We ran PBEsol (partly with r²SCAN force constants) + T-matrix and Boltzmann transport on B at an interstitial site (B_i) in AlN (direction-averaged, q = +3, n_def = 1e20 cm⁻³, carrier-phonon scattering not included) (remark: the same calculation in r2SCAN missed its lab check on dopants that give free carriers; the defect's scattering is probably a little low; from a small supercell, whose images affect the defect strongly) and found that its lattice thermal conductivity κL at 200 K is 175 W/m·K, its lattice thermal conductivity κL at 400 K is 92.9 W/m·K and its lattice thermal conductivity κL at 600 K is 67.5 W/m·K. We ran HSE06 ΔSCF on an O atom (bonded to 2 Si at 1.64 to 1.65 Å with an angle of 152°; 1.6 Å from the defect's centre; 0.1 Å into the Si from the Si/SiO2 interface at the channel's lower face) at a Si dangling bond (backed by two Si and one O) (charge 0; spin moment 1 μB; 0.6 Å into the Si from the Si/SiO2 interface at the channel's lower face) in a stack of HfO2/SiO2 on Si(001) (model 2) (remark: atoms' shifts narrowly missed their lab check; one small model of the interface; the mean of any spin-split line) and found that its EB(O 1s, with defect) − EB(O 1s, same atom without defect) is -0.08 eV. When a vacancy on an N site in a stack of amorphous HfO2 with TaN(001) electrodes on both sides (topmost electrode plane facing the oxide at interface 1, 1 Hf + 5 Ta ligands, Ns = 8.0×10¹³ cm⁻²) is calculated with GGA-PBEsol (remark: one site in one model; not checked against measurements), the defect formation energy at the electrode Fermi level, referenced to N2 molecules is 2.64 eV. When I substituting for C (I_C) in 4H-SiC (4H polytype, C(h) site, q = +3, no phonon-carrier scattering, directionally averaged) is calculated with PBEsol (partly with r²SCAN force constants) + T-matrix and Boltzmann transport (remark: the same calculation in r2SCAN missed its lab check on dopants that give free carriers; the defect's scattering is probably a little low; from a small supercell, whose images affect the defect strongly), the critical defect concentration for a 10% drop in κL at 300 K is 9.3e+17 cm⁻³ and the critical defect concentration for a 50% drop in κL at 300 K is 2.9e+19 cm⁻³. When Rh substituting for Al (Rh_Al) in Al3Sc (Pm-3m, no. 221) is calculated with RPBE on r²SCAN geometries (remark: not checked against measurements), the heat of solution of rhodium (references: bulk Rh and bulk Al) is -1.30 eV. When the reaction AlMe3 → C3H8Al* + H* (by C-H scission; AlMe3 = trimethylaluminium) at a full inhibitor layer of acetic acid (bound by AcOH → C2H3O2* + ½ H2; 7.4 per nm²) on bare W(110) (1.48 nm² cell, gas at 10 Pa) is calculated with transition-state theory on rev-vdW-DF2//r²SCAN+rVV10 (remark: not checked against measurements; assumes that the H is carried off; the inhibitors move aside, over an unknown barrier; with estimated vibrations), the log10 of the net rate per site in s⁻¹ at 150 °C, ignoring competing reactions is -33.3, the log10 of the net rate per site in s⁻¹ at 250 °C, ignoring competing reactions is -27.3 and the log10 of the net rate per site in s⁻¹ at 350 °C, ignoring competing reactions is -23.2. We ran HSE06-D3(BJ)//r²SCAN+rVV10 on the etch reaction LaF3(s) + 3 H(Me2amd)(g) → La(Me2amd)3(g) + 3 HF(g) (Me2amd = N,N'-dimethylacetamidinate) of solid LaF3 (P-3c1) (remark: only r2SCAN+rVV10 has a lab check's verdict) and found that its overall ΔE per removed atom is 5.92 eV. When the electron-induced dipolar dissociation of gaseous Rh(CO)(NO) into Rh(CO)⁺ and NO⁻ is calculated with ωB97M-V//ωB97X-D3(BJ) (remark: not checked against measurements; unsure, as CCSD(T) disagrees), the 0 K thermochemical threshold energy is 9.33 eV.